According to r2SCAN + spin-orbit coupling, Pb₂CdO₂Cl₂ (C2/m) has a spin-orbit-induced spin splitting in the valence band of 0.00 meV, a k-linear spin-splitting coefficient of the valence band of 0.00 eV Å, a spin-orbit-induced spin splitting in the conduction band of 0.00 meV and a k-linear conduction-band spin-splitting coefficient of 0.00 eV Å.